Computed values

cubic Ta₃Ru in Pm3̄n | DFT-PBEsol | ρ(300 K) 23 μΩ·cm
Cu2VTe3S in Cm | DFT-r2SCAN (remark: doubtful: it includes the strain energy of another functional's geometry) | formation energy per atom -0.3 eV per atom
tetragonal Li₂ZnGeTe₄ in I4̄2m | rev-vdW-DF2 | calculated bandgap 0.3 eV
tetragonal PtAu₃ in P4/mmm | PET-OMAD-S (machine-learned potential) | volume per atom 16 Å3/atom